{"compound": "the gas-phase reaction TaCl4(OEt) → TaHCl4 + MeCHO", "method": "transition-state theory on PBE0-D3(BJ)", "remark": "not checked against measurements; the saddle lies below the separated products", "lg(k∞/s⁻¹) at T = 200 °C": -7.7, "lg(k∞/s⁻¹) at T = 300 °C": -4.0, "lg(k∞/s⁻¹) at T = 400 °C": -1.4}
{"compound": "the gas-phase reaction AlMe2(OiPr) → AlMe2(OH) + propene", "method": "transition-state theory on ωB97M(2)//PBE0-D3(BJ)", "remark": "not checked against measurements", "lg(k∞/s⁻¹) at T = 200 °C": -15.9, "lg(k∞/s⁻¹) at T = 300 °C": -10.7, "lg(k∞/s⁻¹) at T = 400 °C": -7.0}
{"compound": "gas-phase reaction SnH3(NEt2) → SnH3(NHEt) + C2H4", "method": "transition-state theory on r2SCAN-D4//PBE0-D3(BJ)", "remark": "not checked against measurements", "lg(k∞/s⁻¹) at T = 200 °C": -13.9, "lg(k∞/s⁻¹) at T = 300 °C": -9.1, "lg(k∞/s⁻¹) at T = 400 °C": -5.8}
{"compound": "gas-phase reaction GaH2(NiPr2) → GaH3 + iPrN=CMe2", "method": "transition-state theory on ωB97M(2)//PBE0-D3(BJ)", "remark": "not checked against measurements", "lg(k∞/s⁻¹) at T = 200 °C": -2.0, "lg(k∞/s⁻¹) at T = 300 °C": 0.7, "lg(k∞/s⁻¹) at T = 400 °C": 2.6}
{"compound": "gas-phase reaction Bi(NEtMe)3 → Bi(NHMe)(NEtMe)2 + C2H4", "method": "transition-state theory on r2SCAN-D4//PBE0-D3(BJ)", "remark": "not checked against measurements", "lg(k∞/s⁻¹) at T = 200 °C": -12.9, "lg(k∞/s⁻¹) at T = 300 °C": -8.3, "lg(k∞/s⁻¹) at T = 400 °C": -5.1}
{"compound": "gas-phase reaction TeH(OtBu) → Te + tBuOH", "method": "transition-state theory on ωB97M-V//PBE0-D3(BJ)", "remark": "not checked against measurements; the products need a change of spin", "lg(k∞/s⁻¹) at T = 200 °C": -5.2, "lg(k∞/s⁻¹) at T = 300 °C": -2.0, "lg(k∞/s⁻¹) at T = 400 °C": 0.3}
{"compound": "gas-phase reaction Ca(NMe2)2 → CaH(NMe2) + MeN=CH2", "method": "transition-state theory on PBE0-D3(BJ)", "remark": "not checked against measurements; the saddle lies below the separated products", "lg(k∞/s⁻¹) at T = 200 °C": 0.1, "lg(k∞/s⁻¹) at T = 300 °C": 3.5, "lg(k∞/s⁻¹) at T = 400 °C": 5.8}
{"compound": "gas-phase reaction SbH2(OiPr) → SbH + iPrOH", "method": "transition-state theory on PBE0-D3(BJ)", "remark": "not checked against measurements; the products need a change of spin", "lg(k∞/s⁻¹) at T = 200 °C": -7.3, "lg(k∞/s⁻¹) at T = 300 °C": -3.7, "lg(k∞/s⁻¹) at T = 400 °C": -1.2}